When a Zn atom (with a share of the trapped electrons; neighbours O at 1.85 and 2.19 Å; nearest metal Ga at 2.41 Å; 3.82 Å from the defect) at interstitial H (charge -1; as a hydroxyl; nearest metals Zn at 2.4 Å, Ga at 2.5 Å, Ga at 2.6 Å, Zn at 2.7 Å and Ga at 3.0 Å) in amorphous Ga-Zn oxide (Ga:Zn = 1:1) is calculated with HSE06 ΔSCF on r2SCAN geometries (remark: not checked against measurements; a learned potential made the glass; metals trap two of the electrons; includes a lasting rearrangement of the glass; without the cell's charged background, about 0.2 eV higher per unit of positive charge), the Zn 2p BE shift vs. mean Zn BE of the defect-free film is 0.16 eV.

When Ag3Sn (Pmmn) (D0a structure, axes b < c < a, in shear on (010) along [001], other stresses relaxed) is calculated with r²SCAN, the ε⊥ (normal to the slip plane) at shear strain γ = 1.4% is 0.0 %, the ε⊥ (normal to the slip plane) at shear strain γ = 3.5% is 0.3 %, the ε⊥ (normal to the slip plane) at shear strain γ = 7% is 0.8 %, the ε⊥ (normal to the slip plane) at shear strain γ = 8.8% is 1.1 %, the ε⊥ (normal to the slip plane) at shear strain γ = 9.6% is 1.3 % and the ε⊥ (normal to the slip plane) at shear strain γ = 10.5% is 1.5 %.

When CO adsorbed on η2-CuAl(001) terminated by Al and Cu (axes b < c < a) is calculated with optB88-vdW//rev-vdW-DF2 (remark: the same calculation in rev-vdW-DF2 missed its lab check on binding energies), the ΔG of adsorption at 200 °C and a pressure of 10 Pa, harmonic adsorbate model is 0.30 eV, the ΔG of adsorption at 300 °C and a pressure of 10 Pa, harmonic adsorbate model is 0.51 eV and the ΔG of adsorption at 400 °C and a pressure of 10 Pa, harmonic adsorbate model is 0.73 eV.

We ran r²SCAN on Cd on Ga's site next to Cd on Ga's site in wurtzite GaN (P63mc) (net spin 2 μB at charge 0 and 1 μB at charge -1) (remark: such barriers missed their lab check, and real ones can be far lower) and found that its Marcus barrier height for hole trapping at the defect with charge -1 is 0.01 eV.

We ran HSE06 on the Ba_Hf-Ta_Hf complex in monoclinic HfO2 (total magnetization (μB): 1 for q = -2, 2 for q = -3) (remark: the spin is unsure; the pair isn't bound at some charges; such energies were too low in their lab check) and found that its vertical photoionisation energy for electron release from charge state -3 is 0.89 eV.

We ran HSE06 on the Mg_Al-v_O complex in theta-Al2O3 (charge 0, spin 1/2, on the O site with 3 Al at a mean 1.83 Å and the Al site with 6 O at a mean 1.93 Å, about C1 symmetry, nucleus: O with 3 Al at 1.74 to 1.89 Å, 1.74 Å from the atom with the most spin, the higher in isotropic coupling's size of 2 such) (remark: this charge is never the stable one) and found that its atomic p spin population ρp (PAW sphere) is 0.029 electrons.

We ran rev-vdW-DF2 with HSE06 band edges on the point defect Be_Mg in MgZn3Se4 (P-43m) (chemically ordered alloy, elemental reservoirs (Δμi = 0 for all species)) (remark: not checked against measurements) and found that its midgap formation energy is 0.87 eV and its defect charge state q (EF at midgap) is 0.00 e.

When the point defect Ru_Zr in monoclinic ZrO2 (P2_1/c) (charge +1, spin 3/2, about C1 symmetry, nucleus: Zr with 7 O at 2.05 to 2.33 Å, 3.37 Å from the atom with the most spin) is calculated with HSE06 (remark: hardly checked against measurements for such a metal; the isotropic part is numerically unsure by about 3 MHz; the isotropic part lacks core polarization), the isotropic component of the ⁹¹Zr hyperfine tensor is -4.58 MHz.

We ran r2SCAN+rVV10 on tetragonal P42/nmc Hf0.5Zr0.5O2 co-doped with La on 3.12% of cation sites and H on 1.56% of anion sites (no applied stress, one SQS realization with cell contents Zr16Hf15LaO63H) and found that its O effective coordination number is 3.3, its d_mean(O), bond length is 2.147 Å, its H effective coordination number is 2.8 and its d_mean(H), bond length is 2.117 Å.

When the C_Si-F_C complex in 4H-SiC (at the h site of Si and the k site of C, spin moment 0 μB in charge state +1 and 1 μB in charge state 0) is calculated with HISS (remark: may be a broken-symmetry spin state; the carrier changes its orbital on the way; one vibration describes it poorly; such barriers missed their lab check, and real ones can be far lower), the Marcus barrier height for hole trapping at the defect with charge 0 is 0.65 eV.

When interstitial H in amorphous In-Ga-Sn oxide (In:Ga:Sn = 4:1:1) (155-atom sample no. 4) is calculated with HSE06 (relaxed in HSE06) (remark: a learned potential made the glass; the activation energy is too high, to judge by measurements on In-Ga-Zn oxides), the long-range migration barrier from the lowest-energy site, charge state +1 is 1.58 eV.

We ran r²SCAN on an O atom (bonded to 3 In and 1 Zn; 2.79 Å from the defect) at an O vacancy (charge +2; the missing O was bonded to 2 In and 2 Zn; nearest metals In at 2.1 Å, Zn at 2.4 Å, In at 2.5 Å, Zn at 2.7 Å and Zn at 2.9 Å) in amorphous In-Ga-Zn-O (In:Ga:Zn = 5:1:3) (remark: not checked against measurements; a learned potential made the glass; includes a lasting rearrangement of the glass; without the cell's charged background, about 0.2 eV higher per unit of positive charge; with the core hole its sign may differ) and found that its initial-state oxygen 1s core-electron binding energy minus its mean value in the film without defects is 0.46 eV and its O 1s binding energy shift in the initial-state approximation, relative to the same atom without the defect is 0.36 eV.

When thermal ALD of Ni2Al3 on Al-terminated Ni2Al3(10-11) from Ni(CO)4, then Al(CH3)3 (doses: 10 Pa for 2 s then 100 Pa for 10 s, with 5 s purges) is calculated with a mean-field microkinetic model on r2SCAN+rVV10//rev-vdW-DF2 (worse than guessing on published processes) (remark: this model missed its lab check; growth from the precursor alone may be false; the model has no sink for the precursor's carbon, so any that stays limits growth; saturation is unsure, as dense layers rebuild the surface; no growth of Ni2Al3, with solid C favoured; that may be false, as this functional puts deposition too far uphill; not yet steady), the net Al gain per ALD cycle at a substrate temperature of 100 °C is 0.015 atoms/nm² and the net Ni gain per ALD cycle at a substrate temperature of 100 °C is 0.061 atoms/nm².

We ran r2SCAN-D4/SMD//B3LYP-D4 on Si–N bond cleavage in the silicon nitride cluster model SiF3-N(SiH3)2 by HF with H3PO4 in aqueous solution (3 more waters included explicitly, 1 mol dm⁻³ etchant with its components already associated, proceeds associatively) (remark: this method missed its lab check; the change with temperature is unreliable; another of the molecules may react from a side branch more easily; ωB97M-V's Si-N barriers are far below those from measured etch rates) and found that its log10 of the Eyring rate constant per bond (s⁻¹) at 80 °C and 1 M preassociated etchant is 6.8.

We ran HSE06 on the point defect Cr_La in hexagonal La2O3 (total magnetization (μB): 5 for q = -2, 4 for q = -3) (remark: one charge is never the lowest (negative U); the spin is unsure; it has rearranged away from the named sites) and found that its mass-weighted atomic displacement between the relaxed -2 and -3 charge states is 6.62 amu^½ Å and its maximum displacement of any atom between the q = -2 and q = -3 geometries is 0.54 Å.

When Br bound to the Pt vacancy in PtAl2 (Fm-3m) (Br at a site neighboring 8 Al) is calculated with r2SCAN+rVV10 on rescaled r2SCAN geometries (remark: not checked against measurements; the lowest interstitial has a host atom off its site, which may take a high barrier to reach; in the undisturbed crystal it would dissolve less, bind to vacancies much more strongly and perhaps move faster), the ZPE-uncorrected E_bind(Br_i–vacancy) with attraction taken as positive is 2.38 eV and the trapping energy of interstitial bromine at the vacancy (positive if trapping is favourable, including r2SCAN zero-point energy) is 2.38 eV.

When those unreacted Ge-H bonds that were held in place (9 per cell) around the step SiH2Cl2(g) → SiHCl2* + H* (at two bonded surface atoms (bare Ge and bare Ge)) on otherwise H-covered Ge(110) (1.4 nm² cell) is calculated with finite-field PBEsol (remark: not checked against measurements; the product may have lower forms; each bond is taken as a local mode), the summed IR stretch intensity (after the step, E ⊥ surface) is 97 km/mol.

When the point defect Ru_i in Bi3SbTe6 (R-3m) (ordered phase of the alloy) is calculated with HSE06, the closest ruthenium–tellurium distance, charge state +2 is 2.74 Å, the closest ruthenium–tellurium distance, charge state +1 is 2.76 Å and the closest ruthenium–antimony distance, charge state 0 is 2.72 Å.

We ran HSE06-D3(BJ)//r2SCAN+rVV10 on the reaction Zr* + 4 F* + 2 NH3(g) → Zr vacancy + ZrF4(NH3)2(g) at a top Zr atom (originally bonded to 6 F; already out on the surface, 6.4 Å from its lattice site) on fluorinated m-ZrO2(-111) with 18.0 F/nm² (restructured surface, 1.33 nm² supercell) (remark: not checked against measurements; the last uptake includes an O atom's return to its site; the surface has many rebuilt forms, and lower ones may exist; the surface is metastable, as it has a lower form) and found that its ΔE_overall per atom removed is 0.67 eV.

We ran r2SCAN+rVV10 on an N atom (bonded to 2 C and Si) of intact adsorbed SiH2(NEt2)2 on am-InGaZnO4 with a surface OH concentration of 6.9 per nm² (adsorption density 0.43 nm⁻²) (remark: one small patch, and a learned potential made the glass; the surface is metastable, as it has a lower form; at best metastable, as a reacted form is lower; a bond of the surface opens) and found that its min. N-C bond distance is 1.45 Å, its max. N-C bond distance is 1.46 Å, its N–Si bond length is 1.74 Å and its vertical offset Δz from the highest non-H atom of the pre-adsorption surface is 2.5 Å.

When [TeO(C2HO4)2(OH)3]- (solvent: water) (octahedral, singlet, ligand bound by 2 carboxyl O, protonated at carboxyl O ×2; ligand, in any protonation state: oxalate) is calculated with B3LYP-D4/C-PCM with no outer waters, the O–H bond length for the most positively charged H is 0.978 Å, the zero-point energy correction is 313.8 kJ/mol and the CN(Te) is 6.

We ran r²SCAN on an In atom (bonded to 6 O; 2.97 Å from the defect) at interstitial H (charge -1; as H on metal; nearest metals Ga at 1.8 Å, In at 1.9 Å, In at 3.0 Å, In at 3.6 Å and In at 3.7 Å) in a-InGaO (In:Ga = 1:1) (remark: not checked against measurements; a learned potential made the glass; usually not the lowest form at this charge; includes a lasting rearrangement of the glass; without the cell's charged background, about 0.2 eV higher per unit of positive charge; with the core hole its sign may differ) and found that its initial-state indium 1s core-electron binding energy minus its mean value in the film without defects is -0.76 eV and its In 1s binding energy shift in the initial-state approximation, relative to the same atom without the defect is -0.16 eV.

When a W atom (bonded to 2 O at 2.10 to 2.18 Å and 8 W at 2.66 to 3.21 Å; bonded to the added O; in the electrode's outer plane) at interstitial O (1.2 Å outside the electrode's outer plane) in a stack of W(110)/amorphous SiO2/W(110) with an excess of 1.8 O atoms nm⁻² is calculated with r2SCAN ΔSCF (remark: atoms' shifts narrowly missed their lab check; one small model of the interface; the stack has a lower, rebuilt form), the defect-induced shift in the W 4f binding energy of the same atom is 0.38 eV.

When tungsten hopping between interstitial positions in TaB2 (P6/mmm) is calculated with PBEsol on r2SCAN geometries (remark: not checked against measurements), the in-plane migration barrier, (001) plane is 2.04 eV, the upper bound on the 3D migration barrier is 3.31 eV, the solution energy at the highest saddle point, relative to bulk W is 12.46 eV, the E_int − E_min, with E_int for the true interstitial and E_min for the lowest-energy form, on a host site is 0.71 eV and the diffusion barrier between interstitial sites, excluding paths that rest on a host atom's site is 2.45 eV.

We ran ωB97M-V/C-PCM//B3LYP-D4 on the aqueous oxidation of the Si-Si bond of Si(SiH3)F2-SiH3 (a cluster model of silicon) by HO2⁻ (1 further explicit water, etchant at 1 mol/L, multistep oxidation) (remark: this method missed its lab check; with so few waters the separated reactants lie too high, so the etchant seems too reactive) and found that its Gibbs energy of the fourth transition state relative to the separated reactants (2 Si-O bonds form, Si-Si breaks, O-O breaks and H transfer, 25 °C) is -48.5 kJ/mol and its Gibbs free energy change from the separated reactants to the product complex at 25 °C is -632.8 kJ/mol.

We ran ωB97X-D3(BJ) on the gas-phase protolysis B(CH3)3 + N2H4 → B(CH3)2(NHNH2) + CH4 and found that its first reactant's reacting B–C bond length is 1.58 Å, its first-reactant Mayer bond order for the B–C bond that undergoes reaction is 1.19, its atomic charge of B in the first reactant from Hirshfeld population analysis is 0.20 e, its H–N interatomic distance for the bond undergoing reaction in the second reactant is 1.02 Å and its Mayer bond order of the reacting H-N bond in the second reactant is 0.99.

We ran PBE0-D3(BJ)/SMD//B3LYP-D4 on HO2⁻-mediated oxidation of the Si-Si bond of SiF3-Si(SiH3)2GeH3 (cluster model for SiGe) in water (stepwise oxidative pathway, 1 M etchant, 3 added explicit waters) (remark: this method missed its lab check; the change with temperature is unreliable) and found that its lg(k/s⁻¹) per bond from Eyring theory at 80 °C and c(etchant) = 1 mol/L is 6.8.

We ran r2SCAN+rVV10 on the band of the antisymmetric C-H stretch of CH3 bonded to N (2 modes per cell) at the reacting site before the step NMe2* → MeN=CH2* + H* (earlier: NMe2 is adsorbed alone) on Mo(110) with no preadsorbed species (1.1 nm² surface cell) (remark: such values missed their lab check in r2SCAN+rVV10) and found that its intensity-weighted band center in the harmonic approximation is 3029 cm⁻¹, its anharmonicity-corrected wavenumber (Morse model) is 2875 cm⁻¹ and its harmonic wavenumber with deuterium substituted for hydrogen is 2246 cm⁻¹.

When the band of the skeletal bend at CH bonded to two C and Hf (mixed with the skeletal bend at C bonded to three C and Hf; Hf-C stretch of CH bonded to two C and Hf; the 3rd highest in wavenumber of 3 such; one mode per cell) at the reacting site after the step O-H* + Hf(MeCp)2Me(OMe) → O-Hf(MeCp)Me(OMe)* + MeCpH on Q³ α-cristobalite SiO2(101) surface (4.9 SiOH nm⁻²) (1.6 nm² surface cell) is calculated with r2SCAN+rVV10 (remark: the product may have lower forms), the proportion of the band due to the named motion is 25 %.

When the aqueous cleavage of the Ge-Ge bond of Ge(GeH3)(OH)2-GeH3 (a cluster model of germanium) by OH⁻ (6 further explicit waters, etchant at 1 mol/L, associative path) is calculated with ωB97M-V/SMD//B3LYP-D4 (remark: this method missed its lab check; ωB97M-V's barriers for Ge and SiGe are far above those from measured etch rates), the activation free energy at 25 °C (largest rise from the reactants or any earlier minimum) is 65.7 kJ/mol, the lg(k/s⁻¹) per bond from Eyring theory at 25 °C and c(etchant) = 1 mol/L is 1.3 and the log_10 of the per-bond second-order Eyring rate constant (M⁻¹ s⁻¹) at 25 °C in the dilute limit is 1.3.

When the recoil ejection of Mg from the surface of MgO(100) with each replaced O exchanged for 2 Cl, 2.8 per nm², starting from the bare surface (one trajectory following a 11.14 eV push of Mg directly away from the surface along its normal, 1 Mg-O and 3 Mg-Cl bonds holding it, 0.40 Å beneath the uppermost atom, 1.41 nm² cell at 0 K) is calculated with r2SCAN molecular dynamics, the upward displacement of the Mg atom at 5.77 fs is 0.54 Å, the upward displacement of the Mg atom at 11.7 fs is 1.08 Å, the upward displacement of the Mg atom at 16.88 fs is 1.52 Å, the upward displacement of the Mg atom at 23.71 fs is 2.06 Å, the upward displacement of the Mg atom at 31.72 fs is 2.59 Å and the upward displacement of the Mg atom at 39.74 fs is 3.03 Å.

We ran RPBE//rev-vdW-DF2 on Ru(CH2CHCHCH2)(CO)3 adsorbed on Ru(0001) precovered with 7.5 NH per nm² (1.59 nm² cell) (remark: the same calculation in rev-vdW-DF2 missed its lab check on clean surfaces; a ligand is bound by another atom than usual; the layer has a lower arrangement that the search missed) and found that its adsorption energy (negative values indicate binding) is 0.16 eV.